DFT results

Q: What does r2SCAN give for an O atom (bonded to 3 In and 1 Zn; 2.58 Å from the defect) at an O vacancy holding one H (charge -1; as H on metal; the missing O was bonded to 2 In and 1 Ga; nearest metals Ga at 1.6 Å, In at 1.7 Å, In at 2.4 Å, Zn at 3.3 Å and Zn at 3.7 Å) in amorphous multicomponent oxide with In, Ga and Zn cations in a mole ratio of 5:1:6 (remark: such values missed their lab check; a learned potential made the glass; it may ionize in a larger cell; metals trap two of the electrons, and in HSE06 such forms are almost never as stable as charge +1)?
A: The electric quadrupole coupling constant C_Q of the O-17 nucleus is 3.61 MHz and the electric field gradient asymmetry parameter is 0.44.

Task: estimate the DD-PBE0 on HSE06 geometries result for Hf incorporated on the Y sublattice next to Ca incorporated on the Y sublattice in C-type yttrium oxide (charge +1, spin 1/2, on the Y site with 6 O at a mean 2.28 Å and the Y site with 6 O at a mean 2.28 Å, about C1 symmetry, nucleus: O with 3 Y at 2.24 to 2.29 Å and 1 Ca at 2.35 Å, 2.95 Å from the atom with the most spin).
Answer: ¹⁷O isotropic hyperfine coupling constant -2.90 MHz, A_dip(¹⁷O) (A∥ = A_iso + 2A_dip) -4.26 MHz, oxygen-17 quadrupole coupling constant (QCC) 0.81 MHz and N↑ − N↓ in the atom's Voronoi cell 0.023 electrons

Task: estimate the PBEsol result for the band of the symmetric Si-C stretch of CH3 bonded to Si (one mode per cell) at the reacting site after the step SiMe3(NMe2) → SiMe3* + NMe2* on O-covered Mo(110) (2×1, 0.5 ML, threefold hollows) (1.1 nm² cell) (remark: such values missed their lab check in r2SCAN+rVV10; the product may have lower forms).
Answer: harmonic vibrational frequency 615 cm^-1

Q: What does optB88-vdW//rev-vdW-DF2 give for SiHI₃ on Ni-terminated δ-Ni₂Si(100) (b < a < c setting) with 2.9 PF₃ nm⁻² preadsorbed (1.05 nm² cell) (remark: the same calculation in rev-vdW-DF2 missed its lab check on clean surfaces; the layer rearranges into a higher form than its reference, and a lower one may exist; an adsorbate has partly split; an adsorbed state may be short-lived)?
A: The ΔE_ads (negative for stable adsorption) is -2.37 eV.